* ordered CsTa0.5Nb0.5O3 (Pmm2, #25): DFT-PBEsol atomic volume 17.7 A^3/atom
* ordered Hg0.5Zn0.5S0.5Se0.5 (R3m, #160): Stillinger-Weber (force field) atomic volume 24.0 A^3/atom